Computed values

## Ag2Y2SeS3 in Cm, #8
DFT-r2SCAN results
hole effective mass mh* harmonically averaged over directions: 0.456 m₀
maximum zone-centre vibrational frequency of the computational cell: 288.4 cm⁻¹
excess enthalpy over a mechanical mixture of C2/m YAgS2 and C2/m YAgSe2: 5.378 meV atom⁻¹

## Nb2CdMgS7 in C2, #5
r2SCAN+rVV10 results
remark: doubtful
hole effective mass mh* harmonically averaged over directions: 1.716 m₀